Calculated properties

ZnSn2O5 in Cmcm, Cl replacing O, 4c site at fractional coordinates (0, 0.78, 0.25), growth optimized for forming this defect
functional: r2SCAN with HSE06 band edges
formation energy ΔE_f with the Fermi level at the center of the bandgap: 0.00 eV